DFT results

compound; symmetry; functional; computed VBM–CBM gap [eV]
rhombohedral Sc2Zn3Ge; R-3m, No. 166; r²SCAN+SOC; 0.00
tetragonal ordered Ta0.75Nb1.25Mo; I4/mmm, No. 139; r2SCAN; 0.00
tetragonal Rb2AgIrCl6; I4/m, No. 87; HSE06; 2.52
rhombohedral In4GaPSb4; R3m, No. 160; rMS-RPBEl; 0.00